Simulation summary

Cu2SnF8 (space group C2/m) by r2SCAN → hole mass (along c) 1.2 m_e, hole mass (along b) 3.3 m_e
MnAuPaO6 (space group P42nm) by HSE06 → sizes of the largest moments within atomic spheres (Mn) 2.66 μB
NiPdAuIn (space group F-43m) by r2SCAN → states at Fermi level with spin-orbit coupling 0.47 per eV per atom
CsMgTiI6 (space group C2) by r2SCAN+U+rVV10 shifted to the HSE06 gap → calculated onset above band gap 0.31 eV, onset of direct absorption at 10 per μm 3.58 eV, direct absorption at 589 nm 0.00 per μm, efficiency of an ideal solar cell 0.5 μm thick by direct absorption 9.0 %
LaMo2Ge2C (space group P4/mmm) by r2SCAN → states at the Fermi level 0.47 per eV per atom
CsTl2BS3 (space group P2_1/m) by r2SCAN+rVV10 → formation energy -0.79 eV per atom
C12H10N4O3 (space group P-1) by r2SCAN+rVV10 → mean electron effective mass 4.10 electron masses
Hf3Te2 (space group I4/mmm) by r2SCAN+rVV10 → shear modulus 38.2 GPa, Young's modulus 93.3 GPa, Poisson ratio 0.22, density 10.6 g/cm³, hydrostatic bulk modulus 44.2 GPa, universal anisotropy index 2.7
Pd5Pt2Au (space group C2/m) by r2SCAN → magnetisation 0.10 T, spin polarisation at Fermi level -10 %
Sc2ZrPd5 (space group Pbam) by r2SCAN → states at the Fermi level 0.54 per eV per atom
CaNiTi2O6 (space group C2/c) by r2SCAN+U → hole mass (at 9° from the normal to the ab plane) 1.8 m_e, hole mass (at 9° from a) 4.3 m_e, hole mass (along b) 46 m_e
K2CrH5 (space group P4/mmm) by r2SCAN shifted to the HSE06 gap → refractive index at long wavelengths 1.65, electronic permittivity 2.73, refractive index at 589 nm 1.69, birefringence at long wavelengths 0.019, birefringence at 589 nm 0.024, Abbe number 25
Rb2SnI2Br2 (space group I4/mmm) by HSE06 → calculated band gap 1.44 eV
Au2GaBi (space group C2/m) by r2SCAN → quadrupole coupling size (Bi) 97.5 MHz, highest NQR line (Bi) 15.7 MHz
Mg2Cu3Si (space group P63/mmc) by r2SCAN → interband ε2 (3 eV) 13, interband ε2 (5 eV) 5.6
HfTaSi (space group I4/mmm) by r2SCAN → mean Bader basin volume (Hf) 15.3 Å³, mean Bader basin volume (Ta) 16.2 Å³, mean Bader basin volume (Si) 21.6 Å³